Ga7S10 (R32, no. 155), at a temperature of 300 K; r²SCAN; frequency below which heat is carried in 100 nm grains (50%): 41 cm-1; frequency below which heat is carried in 100 nm grains (90%): 94 cm-1